Calculated properties

compound  space group  system  functional  density of states N(E) averaged over approximately EF ± 0.4 eV [states/eV per atom]
hafnium vanadium carbide (Hf4VC5)  R-3m, #166  neutral antisite vanadium on the hafnium sublattice (site 2 of 2), supercell of 30 atoms  r²SCAN  0.266